Cs2K2BeBi2 (space group R3m) was studied in WC, where its energy relative to the composition-weighted average of Cs4BeBi2 and K4BeBi2 in their R-3m forms equals 14.08 meV per atom.